DFT results

zincblende Si0.5Ge0.5, P_Si-V_Si, an ordered alloy, net spin 0 μB at charge +1 and 1 μB at charge 0 by HSE06 (remark: the same atoms are lower as another defect; the spin is unsure) => donor level (0/+1) above E_v 0.16 eV, donor level (0/+1) below E_c 0.93 eV